Formula  Space group  Case  Functional  Computed E_gap [eV]  expt.
theta-Al2O3  C2/m  (100) surface, 5.7 Å film  HSE06@PBE  6.04  bulk Al2O3 (θ, C2/m): band gap = 7.4 eV
cubic PbF2 (111)  -  13.8-Å-thick slab  PBE  4.27  bulk PbF2 (CaF2 type, Fm-3m): band gap = 5.0 eV (approximate)